Computed values

| Crystal | Symmetry | Case | Functional | Remark | Isotropic hyperfine interaction a_iso with platinum-195 [MHz] |
|---|---|---|---|---|---|
| hexagonal GaN | - | Pt(Ga) defect, charge +2, spin 1/2, about Cs symmetry, nucleus: Pt with 4 N at 1.96 to 1.98 Å, part of the defect and with the most spin | r²SCAN on HSE06 geometries | transition-metal guests' couplings missed their lab check; much of the isotropic part may be the PAW potential's error; the orbital term is left out, and may be large; in a test radical the isotropic part was over 25% off the all-electron value | -772 |
| 2H-AlN | - | Pt(Al) defect, charge +2, spin 1/2, about Cs symmetry, nucleus: Pt with 4 N at 1.97 to 2.03 Å, part of the defect and with the most spin | r²SCAN on HSE06 geometries | transition-metal guests' couplings missed their lab check; much of the isotropic part may be the PAW potential's error; the orbital term is left out, and may be large; in a test radical the isotropic part was over 25% off the all-electron value | -677 |
| tetragonal SrTiO3 | I4/mcm | Pt on Ti's site, charge +1, spin 1/2, about C1 symmetry, nucleus: Pt with 6 O at 1.93 to 1.99 Å, part of the defect and with the most spin | HSE06 | transition-metal guests' couplings missed their lab check; much of the isotropic part may be the PAW potential's error; some of the distortion may be the host's own; the orbital term is left out, and may be large | -621 |
| c-Si | - | Pt(Si)–Se(Si) center, charge 0, spin 1, about C3v symmetry, nucleus: Pt with 3 Si at 2.31 to 2.32 Å and 1 Se at 2.50 Å, part of the defect and with the most spin | DD-PBE0 on HSE06 geometries | transition-metal guests' couplings missed their lab check; the ground state is unsure; sensitive to the k-mesh; much of the isotropic part may be the PAW potential's error; rough, as it's sensitive to the k-mesh; the orbital term is left out, and may be large | -237 |